Calculated properties

We ran PBEsol on Zn2AsI (P-6m2) (at 2 GPa) and found that its change in volume is -3.346 %.